Simulation summary

Compound & Symmetry & Method & Result \\
\hline
Ba3Te2O9 & R-3c & HSE06 & calculated band gap 4.51 eV \\
C$_{13}$H$_{21}$Cl$_2$Ir & P$\bar{1}$, triclinic & r²SCAN+rVV10 & avg. Bader vol. (Ir) 16.8 Å³; avg. Bader vol. (C) 8.8 Å³; avg. Bader vol. (H) 6.5 Å³; avg. Bader vol. (Cl) 29.7 Å³ \\